Calculated properties

compound & symmetry & system & theory & remark & surface energy γ [J/m²] \\
\hline
InGaAsSb & R3m & (11-20) surface, 8.6 Å film & PBEsol & - & 0.37 \\
(010) AgY2KO4 surface & C2/m & film thickness 5.1 Å & PBE & doubtful: it includes the strain energy of another functional's geometry & 1.24 \\
(0001) ordered W0.25Mo0.75 surface & R-3m & film thickness 3.7 Å & PBE & - & 3.10 \\
HfZrO4 & P21/m & (010) surface, 5.4 Å film & SevenNet-l3i5+D3(BJ) (machine-learned potential) & - & 1.78 \\